First-principles data

According to r2SCAN+rVV10, Ti₅Ni₃ (space group R3̄m) (remark: the magnetic order is undecided) has a largest site-resolved magnetic moment of 0.44 μB, a μ_0M of 0.16 T, an abs((N_↑ − N_↓)/(N_↑ + N_↓)) at E_F of 7 % and a magnetic energy difference ΔE = E_other − E_FM (lowest-energy other order) of 4 meV per magnetic atom.

At the r2SCAN+U level, UMoO5 (space group Pcca) shows a largest site-resolved magnetic moment of 0.89 μB, a μ_0M of 0.00 T and a magnetic energy difference ΔE = E_other − E_FM (lowest-energy other order) of -6.3 meV per magnetic atom.

According to r2SCAN+U, LiNiP3O9 (space group R3) (remark: the magnetic order is undecided) has a largest site-resolved magnetic moment of 1.73 μB, a μ_0M of 0.12 T and a magnetic energy difference ΔE = E_other − E_FM (lowest-energy other order) of 0.0 meV per magnetic atom.

At the DFT (r2SCAN) level, MnCoAl₅ (space group Cmcm) shows a largest site-resolved magnetic moment of 2.47 μB, a μ_0M of 0.00 T, an abs((N_↑ − N_↓)/(N_↑ + N_↓)) at E_F of 0.00 % and a magnetic energy difference ΔE = E_other − E_FM (lowest-energy other order) of -14 meV per magnetic atom.

At the hybrid DFT (HSE06) level, Sr2CuSeO6 (space group C2/m) shows a largest site-resolved magnetic moment of 0.77 μB, a μ_0M of 0.00 T and a magnetic energy difference ΔE = E_other − E_FM (lowest-energy other order) of -35 meV per magnetic atom.

At the r2SCAN+U level, TbMnO4 (space group I41/amd) (remark: 4f moments left out) shows a largest site-resolved magnetic moment of 1.53 μB, a μ_0M of 0.00 T and a magnetic energy difference ΔE = E_other − E_FM (lowest-energy other order) of -6 meV per magnetic atom.

At the r2SCAN+U level, Cs₇Ni₄F₁₅ (space group P2₁/c) shows a largest site-resolved magnetic moment of 1.73 μB, a μ_0M of 0.00 T and a magnetic energy difference ΔE = E_other − E_FM (lowest-energy other order) of -16 meV per magnetic atom.

At the r2SCAN+U level, pyrophanite (MnTiO₃) (space group R3̄) shows a largest site-resolved magnetic moment of 4.16 μB, a μ_0M of 0.00 T and a magnetic energy difference ΔE = E_other − E_FM (lowest-energy other order) of -29 meV per magnetic atom. Experiment gives MnTiO3 (R-3) an ordered moment of 4.55 μB (trigonal, for Mn, 4.2 K).

According to r2SCAN+rVV10, V₃Te₂ (space group I4/mmm) has a largest site-resolved magnetic moment of 1.40 μB, a μ_0M of 0.10 T, an abs((N_↑ − N_↓)/(N_↑ + N_↓)) at E_F of 5 % and a magnetic energy difference ΔE = E_other − E_FM (lowest-energy other order) of -21 meV per magnetic atom.

According to DFT (r2SCAN), Fe₄Zn (space group Fmmm) (remark: the magnetic order is undecided) has a largest site-resolved magnetic moment of 2.79 μB, a μ_0M of 2.04 T, an abs((N_↑ − N_↓)/(N_↑ + N_↓)) at E_F of 41 % and a magnetic energy difference ΔE = E_other − E_FM (lowest-energy other order) of 3 meV per magnetic atom.

At the DFT (r2SCAN) level, W₂Fe₃Si (space group P6₃/mmc) shows a largest site-resolved magnetic moment of 2.44 μB, a μ_0M of 1.13 T, an abs((N_↑ − N_↓)/(N_↑ + N_↓)) at E_F of 10 % and a magnetic energy difference ΔE = E_other − E_FM (lowest-energy other order) of 16 meV per magnetic atom.

At the DFT (r2SCAN) level, LuFeB₄ (space group Pbam) (remark: the magnetic order is undecided) shows a largest site-resolved magnetic moment of 1.42 μB, a μ_0M of 0.00 T, an abs((N_↑ − N_↓)/(N_↑ + N_↓)) at E_F of 0.00 % and a magnetic energy difference ΔE = E_other − E_FM (lowest-energy other order) of -3 meV per magnetic atom.

At the DFT (r2SCAN) level, YMg2Fe9 (space group R-3m) shows a largest site-resolved magnetic moment of 2.77 μB, a μ_0M of 1.46 T, an abs((N_↑ − N_↓)/(N_↑ + N_↓)) at E_F of 61 % and a magnetic energy difference ΔE = E_other − E_FM (lowest-energy other order) of 15 meV per magnetic atom.

According to DFT (r2SCAN), CeNi₅ (space group P6/mmm) has a largest site-resolved magnetic moment of 0.47 μB, a μ_0M of 0.16 T and an abs((N_↑ − N_↓)/(N_↑ + N_↓)) at E_F of 53 %.

According to DFT (r2SCAN), Ca5Ga3 (space group I4/mcm) (remark: the magnetic order is undecided) has a largest site-resolved magnetic moment of 0.07 μB, a μ_0M of 0.01 T, an abs((N_↑ − N_↓)/(N_↑ + N_↓)) at E_F of 11 % and a magnetic energy difference ΔE = E_other − E_FM (lowest-energy other order) of 3 meV per magnetic atom.

At the DFT (r2SCAN) level, ThFeAl₄ (space group Cmcm) shows a largest site-resolved magnetic moment of 1.78 μB, a μ_0M of 0.00 T, an abs((N_↑ − N_↓)/(N_↑ + N_↓)) at E_F of 0.00 % and a magnetic energy difference ΔE = E_other − E_FM (lowest-energy other order) of -43 meV per magnetic atom.

At the DFT (r2SCAN) level, Er₃Co₂Ga₄ (space group P6̄) (remark: 4f moments left out; the magnetic order is undecided) shows a largest site-resolved magnetic moment of 1.14 μB, a μ_0M of 0.06 T and an abs((N_↑ − N_↓)/(N_↑ + N_↓)) at E_F of 13 %.

At the DFT (r2SCAN) level, MgScCrS₄ (space group Imma) shows a largest site-resolved magnetic moment of 2.78 μB, a μ_0M of 0.00 T and a magnetic energy difference ΔE = E_other − E_FM (lowest-energy other order) of -5 meV per magnetic atom.

According to DFT (r2SCAN), MgVO₃ (space group P1̄) has a largest site-resolved magnetic moment of 0.73 μB, a μ_0M of 0.00 T and a magnetic energy difference ΔE = E_other − E_FM (lowest-energy other order) of -15 meV per magnetic atom.

At the DFT (r2SCAN) level, Mn2FeAsO6 (space group P21/c) shows a largest site-resolved magnetic moment of 4.09 μB, a μ_0M of 0.59 T and a magnetic energy difference ΔE = E_other − E_FM (lowest-energy other order) of -92.3 meV per magnetic atom.

At the DFT (r2SCAN) level, V₈Al₃ (space group C2/m) shows a largest site-resolved magnetic moment of 0.82 μB, a μ_0M of 0.00 T, an abs((N_↑ − N_↓)/(N_↑ + N_↓)) at E_F of 0.00 % and a magnetic energy difference ΔE = E_other − E_FM (lowest-energy other order) of -9 meV per magnetic atom.

According to DFT (r2SCAN), Fe5Ga3Ge2 (space group P4/mmm) has a largest site-resolved magnetic moment of 2.82 μB, a μ_0M of 0.00 T, an abs((N_↑ − N_↓)/(N_↑ + N_↓)) at E_F of 0.00 % and a magnetic energy difference ΔE = E_other − E_FM (lowest-energy other order) of -61 meV per magnetic atom.

According to DFT (r2SCAN), Cu3Au-type Mn₃Sb has a largest site-resolved magnetic moment of 4.00 μB, a μ_0M of 0.57 T, an abs((N_↑ − N_↓)/(N_↑ + N_↓)) at E_F of 49 % and a magnetic energy difference ΔE = E_other − E_FM (lowest-energy other order) of -119 meV per magnetic atom.

At the DFT (r2SCAN) level, Mn₂Rh (space group Cmcm) shows a largest site-resolved magnetic moment of 3.78 μB, a μ_0M of 0.00 T, an abs((N_↑ − N_↓)/(N_↑ + N_↓)) at E_F of 0.00 % and a magnetic energy difference ΔE = E_other − E_FM (lowest-energy other order) of -288.3 meV per magnetic atom.